Simulation summary

Crystal	System	Method	Remark	Result
Si(OH)3-OH(aq) hydrolysis via Si–O scission	with 1 more explicit water, in pure H2O, adduct-forming associative path	ωB97M-V/SMD//B3LYP-D4	this method missed its lab check	gas-phase electronic term ΔE‡_gas of the Gibbs energy of activation at 25 °C 39.6 kJ mol⁻¹; ΔΔG‡_solv (continuum model, 25 °C) 19.4 kJ mol⁻¹; zero-point vibrational energy (ZPVE) contribution to the Gibbs energy of activation at 25 °C 5.8 kJ mol⁻¹; thermal contribution to the activation enthalpy (excluding zero-point energy) at 25 °C -6.7 kJ mol⁻¹; activation entropy term −TΔS‡ at 25 °C 48.3 kJ mol⁻¹
wet-etch step in which F⁻, with NH4⁺ present, breaks the Si-Si bond of SiF2-Si on an edge of a ten-atom silicon cluster terminated by H (cluster model of the (100) Si face), in aqueous solution	reactants plus 3 explicit H2O, preformed etchant complex conc. 1 M, associative mechanism	ωB97M-V/SMD//B3LYP-D4	this method missed its lab check	gas-phase electronic term ΔE‡_gas of the Gibbs energy of activation at 25 °C 56.0 kJ mol⁻¹; ΔΔG‡_solv (continuum model, 25 °C) -2.9 kJ mol⁻¹; zero-point vibrational energy (ZPVE) contribution to the Gibbs energy of activation at 25 °C -1.4 kJ mol⁻¹; thermal contribution to the activation enthalpy (excluding zero-point energy) at 25 °C 0.2 kJ mol⁻¹; activation entropy term −TΔS‡ at 25 °C -3.3 kJ mol⁻¹
Si–Si bond rupture on H₂O attack in aqueous medium (silicon represented by the cluster SiH(SiH3)2–SiH3)	1 further explicit water, in pure water, direct path with no adduct	ωB97M-V/SMD//B3LYP-D4	this method missed its lab check; a structure keeps a stray imaginary mode	gas-phase electronic term ΔE‡_gas of the Gibbs energy of activation at 25 °C 159.7 kJ mol⁻¹; ΔΔG‡_solv (continuum model, 25 °C) -35.1 kJ mol⁻¹; zero-point vibrational energy (ZPVE) contribution to the Gibbs energy of activation at 25 °C 0.9 kJ mol⁻¹; thermal contribution to the activation enthalpy (excluding zero-point energy) at 25 °C -2.3 kJ mol⁻¹; activation entropy term −TΔS‡ at 25 °C 39.8 kJ mol⁻¹
Si–Ge bond oxidation in Si(GeH3)(SiH3)(OH)-GeH3 (SiGe model cluster) by aqueous HO2⁻	stepwise oxidation mechanism, 3 additional explicit waters, etchant concentration 1 mol/L	ωB97M-V/SMD//B3LYP-D4	this method missed its lab check; ωB97M-V's barriers for Ge and SiGe are far above those from measured etch rates	gas-phase electronic term ΔE‡_gas of the Gibbs energy of activation at 25 °C 14.2 kJ mol⁻¹; ΔΔG‡_solv (continuum model, 25 °C) 11.9 kJ mol⁻¹; zero-point vibrational energy (ZPVE) contribution to the Gibbs energy of activation at 25 °C 0.5 kJ mol⁻¹; thermal contribution to the activation enthalpy (excluding zero-point energy) at 25 °C -2.9 kJ mol⁻¹; activation entropy term −TΔS‡ at 25 °C 8.4 kJ mol⁻¹
In–N bond scission in InCl2(H2O)-NHIn(OH)2(H2O), a molecular model of InN, via acidic hydrolysis with H3O⁺ in water	hydrolysis reaction, 3 additional explicit waters, etchant concentration 1 mol/L	ωB97M-V/SMD//B3LYP-D4	this method missed its lab check; the metal has fewer neighbors than in many solids, so may react far more easily than its film; the metal may hold too few waters; ωB97M-V's barriers on metals are below measured ones; forms with a further bridge, which can be much lower, were left out	gas-phase electronic term ΔE‡_gas of the Gibbs energy of activation at 25 °C 140.4 kJ mol⁻¹; ΔΔG‡_solv (continuum model, 25 °C) -72.2 kJ mol⁻¹; zero-point vibrational energy (ZPVE) contribution to the Gibbs energy of activation at 25 °C -1.7 kJ mol⁻¹; thermal contribution to the activation enthalpy (excluding zero-point energy) at 25 °C -3.1 kJ mol⁻¹; activation entropy term −TΔS‡ at 25 °C 6.2 kJ mol⁻¹
aqueous cleavage of the Si-C bond of SiF3-CH2SiH3 (a cluster model of SiC or SiCO) by HF with H3O⁺	reactants plus 3 explicit H2O, preformed etchant complex conc. 1 M, associative mechanism	ωB97M-V/SMD//B3LYP-D4	this method missed its lab check	gas-phase electronic term ΔE‡_gas of the Gibbs energy of activation at 25 °C 120.7 kJ mol⁻¹; ΔΔG‡_solv (continuum model, 25 °C) -30.0 kJ mol⁻¹; zero-point vibrational energy (ZPVE) contribution to the Gibbs energy of activation at 25 °C 5.4 kJ mol⁻¹; thermal contribution to the activation enthalpy (excluding zero-point energy) at 25 °C 0.7 kJ mol⁻¹; activation entropy term −TΔS‡ at 25 °C 53.4 kJ mol⁻¹
aqueous cleavage of the Si-O bond of Si(CH=CH2)(CH3)2-OSiH3 (a cluster model of a silylated oxide or low-k film) by acid hydrolysis with H3O⁺	3 additional explicit water molecules, 1 M etchant, direct pathway without adduct formation	ωB97M-V/SMD//B3LYP-D4	this method missed its lab check; probably too high, as the hydronium must stay beside the bond	gas-phase electronic term ΔE‡_gas of the Gibbs energy of activation at 25 °C 30.0 kJ mol⁻¹; ΔΔG‡_solv (continuum model, 25 °C) 10.6 kJ mol⁻¹; zero-point vibrational energy (ZPVE) contribution to the Gibbs energy of activation at 25 °C 0.8 kJ mol⁻¹; thermal contribution to the activation enthalpy (excluding zero-point energy) at 25 °C 2.8 kJ mol⁻¹; activation entropy term −TΔS‡ at 25 °C 47.2 kJ mol⁻¹
aqueous oxidation of the Si-H bond of Si(SiH3)F2-H (a cluster model of silicon) by H2O2 with F⁻	3 additional explicit water molecules, 1 M preassociated etchant, stepwise oxidation	ωB97M-V/SMD//B3LYP-D4	this method missed its lab check	gas-phase electronic term ΔE‡_gas of the Gibbs energy of activation at 25 °C 111.1 kJ mol⁻¹; ΔΔG‡_solv (continuum model, 25 °C) -12.7 kJ mol⁻¹; zero-point vibrational energy (ZPVE) contribution to the Gibbs energy of activation at 25 °C -16.3 kJ mol⁻¹; thermal contribution to the activation enthalpy (excluding zero-point energy) at 25 °C -2.1 kJ mol⁻¹; activation entropy term −TΔS‡ at 25 °C 4.2 kJ mol⁻¹
the aqueous cleavage of the Si-N bond of Si(NHSiH3)2(OH)-NHSiH3 (a cluster model of silicon nitride) by H3PO4 with H3O⁺	3 further explicit waters, etchant at 1 mol/L, its parts already together, associative path	ωB97M-V/SMD//B3LYP-D4	this method missed its lab check; ωB97M-V's Si-N barriers are far below those from measured etch rates	gas-phase electronic term ΔE‡_gas of the Gibbs energy of activation at 25 °C -19.1 kJ mol⁻¹; ΔΔG‡_solv (continuum model, 25 °C) -21.9 kJ mol⁻¹; zero-point vibrational energy (ZPVE) contribution to the Gibbs energy of activation at 25 °C 23.2 kJ mol⁻¹; thermal contribution to the activation enthalpy (excluding zero-point energy) at 25 °C -2.1 kJ mol⁻¹
aqueous cleavage of the Ti-N bond of Ti(OOH)(OH)2-NHTi(OH)3 (a cluster model of titanium nitride in peroxide) by HO2⁻ (keeping its O-O bond)	with 3 extra explicit water molecules and 1 M etchant, route where the new group first attaches to the metal	ωB97M-V/SMD//B3LYP-D4	this method missed its lab check; the metal has fewer neighbors than in many solids, so may react far more easily than its film; the metal may hold too few waters; ωB97M-V's barriers on metals are below measured ones; forms with a further bridge, which can be much lower, were left out	gas-phase electronic term ΔE‡_gas of the Gibbs energy of activation at 25 °C 84.3 kJ mol⁻¹; zero-point vibrational energy (ZPVE) contribution to the Gibbs energy of activation at 25 °C -9.5 kJ mol⁻¹; thermal contribution to the activation enthalpy (excluding zero-point energy) at 25 °C 2.2 kJ mol⁻¹; activation entropy term −TΔS‡ at 25 °C -4.2 kJ mol⁻¹
the aqueous cleavage of the Zr-O bond of Zr(OH)3-OZr(OH)3 (a cluster model of ZrO2) by HF2⁻	no further explicit waters, etchant at 1 mol/L, a path on which the metal first binds the new group	ωB97M-V/SMD//B3LYP-D4	this method missed its lab check; the metal has fewer neighbors than in many solids, so may react far more easily than its film; the metal may hold too few waters; with so few waters the barrier may be far off; ωB97M-V's barriers on metals are below measured ones; forms with a further bridge, which can be much lower, were left out	gas-phase electronic term ΔE‡_gas of the Gibbs energy of activation at 25 °C 64.0 kJ mol⁻¹; ΔΔG‡_solv (continuum model, 25 °C) 7.6 kJ mol⁻¹; zero-point vibrational energy (ZPVE) contribution to the Gibbs energy of activation at 25 °C -5.6 kJ mol⁻¹; thermal contribution to the activation enthalpy (excluding zero-point energy) at 25 °C -2.2 kJ mol⁻¹; activation entropy term −TΔS‡ at 25 °C 4.6 kJ mol⁻¹
H3PO4-promoted Si–N hydrolysis of the silicon nitride model cluster SiF3-NHSiF3 in water	3 additional explicit water molecules, 1 M etchant, associative mechanism	ωB97M-V/SMD//B3LYP-D4	this method missed its lab check; ωB97M-V's Si-N barriers are far below those from measured etch rates	gas-phase electronic term ΔE‡_gas of the Gibbs energy of activation at 25 °C 19.4 kJ mol⁻¹; ΔΔG‡_solv (continuum model, 25 °C) 36.1 kJ mol⁻¹; zero-point vibrational energy (ZPVE) contribution to the Gibbs energy of activation at 25 °C -8.3 kJ mol⁻¹; thermal contribution to the activation enthalpy (excluding zero-point energy) at 25 °C -0.2 kJ mol⁻¹; activation entropy term −TΔS‡ at 25 °C -2.2 kJ mol⁻¹
the aqueous cleavage of the Si-O bond of Si(CH3)3-OSiH3 (a cluster model of a low-k organosilicate) by H3PO4 with H3O⁺	3 further explicit waters, etchant at 1 mol/L, its parts already together, direct path with no adduct	ωB97M-V/SMD//B3LYP-D4	this method missed its lab check	gas-phase electronic term ΔE‡_gas of the Gibbs energy of activation at 25 °C 19.5 kJ mol⁻¹; ΔΔG‡_solv (continuum model, 25 °C) 4.1 kJ mol⁻¹; zero-point vibrational energy (ZPVE) contribution to the Gibbs energy of activation at 25 °C 11.8 kJ mol⁻¹; thermal contribution to the activation enthalpy (excluding zero-point energy) at 25 °C -0.5 kJ mol⁻¹
Si–N bond cleavage by aqueous H2F3⁻ in the silicon nitride cluster model Si(NH2)(OH)2-NHSiH3	3 additional explicit water molecules, 1 M etchant, associative mechanism	ωB97M-V/SMD//B3LYP-D4	this method missed its lab check; probably overstates the barrier, as another protonated group would leave first; ωB97M-V's Si-N barriers are far below those from measured etch rates	gas-phase electronic term ΔE‡_gas of the Gibbs energy of activation at 25 °C 109.3 kJ mol⁻¹; ΔΔG‡_solv (continuum model, 25 °C) -65.2 kJ mol⁻¹; zero-point vibrational energy (ZPVE) contribution to the Gibbs energy of activation at 25 °C -4.9 kJ mol⁻¹; thermal contribution to the activation enthalpy (excluding zero-point energy) at 25 °C -2.8 kJ mol⁻¹; activation entropy term −TΔS‡ at 25 °C 4.4 kJ mol⁻¹
the aqueous cleavage of the Si-O bond of SiF3-OSiH3 (a cluster model of SiO2) by water	no further explicit waters, etchant at 1 mol/L, associative path	ωB97M-V/SMD//B3LYP-D4	this method missed its lab check	gas-phase electronic term ΔE‡_gas of the Gibbs energy of activation at 25 °C 100.6 kJ mol⁻¹; ΔΔG‡_solv (continuum model, 25 °C) -12.2 kJ mol⁻¹; zero-point vibrational energy (ZPVE) contribution to the Gibbs energy of activation at 25 °C -1.3 kJ mol⁻¹; thermal contribution to the activation enthalpy (excluding zero-point energy) at 25 °C -3.5 kJ mol⁻¹; activation entropy term −TΔS‡ at 25 °C 28.4 kJ mol⁻¹
F⁻-assisted reaction Si(OSiH3)2F-OSiH3 + H2O (aq, Si-O cleavage, SiO2 cluster model)	3 additional explicit water molecules, 1 M etchant, associative mechanism	ωB97M-V/SMD//B3LYP-D4	this method missed its lab check	gas-phase electronic term ΔE‡_gas of the Gibbs energy of activation at 25 °C -62.3 kJ mol⁻¹; ΔΔG‡_solv (continuum model, 25 °C) 37.5 kJ mol⁻¹; zero-point vibrational energy (ZPVE) contribution to the Gibbs energy of activation at 25 °C 4.9 kJ mol⁻¹
reaction of HF with Si(GeH3)(OH)2–GeH3 (model compound for SiGe) that cleaves the Si–Ge linkage in aqueous solution	no extra explicit H2O, [etchant] = 1 M, direct route, no adduct	ωB97M-V/SMD//B3LYP-D4	this method missed its lab check; ωB97M-V's barriers for Ge and SiGe are far above those from measured etch rates	gas-phase electronic term ΔE‡_gas of the Gibbs energy of activation at 25 °C 122.9 kJ mol⁻¹; ΔΔG‡_solv (continuum model, 25 °C) 3.5 kJ mol⁻¹; zero-point vibrational energy (ZPVE) contribution to the Gibbs energy of activation at 25 °C -1.6 kJ mol⁻¹; thermal contribution to the activation enthalpy (excluding zero-point energy) at 25 °C -3.1 kJ mol⁻¹; activation entropy term −TΔS‡ at 25 °C 34.9 kJ mol⁻¹